Compound  Symmetry  Case  Method  Ionisation energy [eV]  measured
NbSe2Cl2  P-1  nanosheet, 2 layers  HSE06+D3  5.84  -
Y2ScIn3Se6  C2/m  (010) surface plane, 12.0 Å film  DFT-PBEsol  3.72  -
AlN  P42/mnm  (110) surface, 5.6 Å film  AM05  5.88  AlN (P63mc): ionisation energy 9.5 eV (air-exposed epitaxial film, unchanged after sputter and anneal, synchrotron ARUPS)
Ag3AsS4  I-42m  (100) surface plane, 5.6 Å film  hybrid DFT (HSE06)  6.53  -